First-principles data

## BiSF (P21/m)
r2SCAN+rVV10 results
density ρ: 7.86 g cm⁻³
formation energy with respect to competing phases: 8 meV atom⁻¹
E<sub>coh</sub>: 3.60 eV/atom

## K<sub>3</sub>B<sub>6</sub>O<sub>10</sub>Br (R3m, no. 160)
DFT (r2SCAN) results
density ρ: 2.68 g cm⁻³
formation energy with respect to competing phases: -16 meV atom⁻¹
E<sub>coh</sub>: 6.01 eV/atom

## BaMg2F6 (C2/m)
DFT (r2SCAN) results
density ρ: 3.63 g cm⁻³
formation energy with respect to competing phases: 56 meV atom⁻¹
E<sub>coh</sub>: 5.10 eV/atom

## Ti<sub>2</sub>CP<sub>2</sub> (R-3m, no. 166)
DFT (r2SCAN) results
density ρ: 4.12 g cm⁻³
formation energy with respect to competing phases: 270 meV atom⁻¹
E<sub>coh</sub>: 5.53 eV/atom
total density of states (TDOS) at E<sub>F</sub>: 0.29 per eV per atom

## nickel aluminum silicide Ni<sub>2</sub>AlSi<sub>3</sub> (Pn-3m, no. 224)
DFT (r2SCAN) results
density ρ: 4.78 g cm⁻³
E<sub>coh</sub>: 4.95 eV/atom
total density of states (TDOS) at E<sub>F</sub>: 0.19 per eV per atom

## Ba2BiSbO6 (C2/m)
DFT (r2SCAN) results
density ρ: 7.41 g cm⁻³
formation energy with respect to competing phases: -42 meV atom⁻¹
E<sub>coh</sub>: 4.83 eV/atom

## PbThSi<sub>2</sub>O<sub>8</sub> (I-4m2, no. 119)
r2SCAN+rVV10 results
density ρ: 6.82 g cm⁻³
E<sub>coh</sub>: 6.24 eV/atom

## Cs<sub>2</sub>SnBr<sub>2</sub>Cl<sub>4</sub> (I4/mmm, no. 139)
r2SCAN+rVV10 results
density ρ: 3.98 g cm⁻³
formation energy with respect to competing phases: 4 meV atom⁻¹
E<sub>coh</sub>: 3.21 eV/atom

## sodium barium cerium arsenide Na<sub>2</sub>BaCe<sub>2</sub>As<sub>4</sub> (R-3m, no. 166)
r2SCAN+rVV10 results
density ρ: 5.08 g cm⁻³
formation energy with respect to competing phases: 47 meV atom⁻¹
E<sub>coh</sub>: 4.02 eV/atom

## MgAu<sub>8</sub> intermetallic (P-31m, no. 162)
DFT (r2SCAN) results
density ρ: 16.86 g cm⁻³
E<sub>coh</sub>: 3.36 eV/atom
total density of states (TDOS) at E<sub>F</sub>: 0.28 per eV per atom

## potassium bismuth telluride K<sub>3</sub>Bi<sub>4</sub>Te<sub>8</sub> (R-3m, no. 166)
DFT (r2SCAN) results
density ρ: 5.60 g cm⁻³
formation energy with respect to competing phases: 51 meV atom⁻¹
E<sub>coh</sub>: 2.57 eV/atom
total density of states (TDOS) at E<sub>F</sub>: 0.66 per eV per atom

## CsInZr2O6 (P-1)
DFT (r2SCAN) results
density ρ: 5.02 g cm⁻³
formation energy with respect to competing phases: 25 meV atom⁻¹
E<sub>coh</sub>: 6.07 eV/atom

## lead mercury fluoride Pb<sub>2</sub>HgF<sub>6</sub> (Immm, no. 71)
DFT (r2SCAN) results
density ρ: 8.30 g cm⁻³
formation energy with respect to competing phases: 0 meV atom⁻¹
E<sub>coh</sub>: 3.51 eV/atom

## europium cadmium arsenide EuCd<sub>2</sub>As<sub>2</sub> (P-3m1, no. 164)
r2SCAN+rVV10 results
density ρ: 7.10 g cm⁻³
formation energy with respect to competing phases: -82 meV atom⁻¹
E<sub>coh</sub>: 3.02 eV/atom
total density of states (TDOS) at E<sub>F</sub>: 0.04 per eV per atom

## barringerite (Fe<sub>2</sub>P)
DFT (r2SCAN) results
density ρ: 7.21 g cm⁻³
formation energy with respect to competing phases: 19 meV atom⁻¹
E<sub>coh</sub>: 4.54 eV/atom
total density of states (TDOS) at E<sub>F</sub>: 0.44 per eV per atom
expt.: density = 6.91 g/cm³ (barringerite, hexagonal)

## ordered K<sub>0.5</sub>Li<sub>1.5</sub>O (P31m, no. 157)
r2SCAN+rVV10 results
density ρ: 2.27 g cm⁻³
formation energy with respect to competing phases: 45 meV atom⁻¹
E<sub>coh</sub>: 3.68 eV/atom